First-principles data

[DFT-r2SCAN] Cu2 La1 Si2 Sr1 [P-3m1]: heat of formation = -0.54 eV atom⁻¹
[DFT-r2SCAN] P4 Rh4 Y3 [Immm]: heat of formation = -1.29 eV atom⁻¹